Simulation summary

Task: estimate the DFT (r2SCAN) result for Mo3Si4Ge2 in C2.
Answer: average of the 10 shortest interatomic distances from the Mo site 2.653 angstrom

Q: What does DFT (r2SCAN) give for MoNb₂Si₃Ge₃ in C2?
A: The average of the 10 shortest interatomic distances from the Mo site is 2.718 angstrom.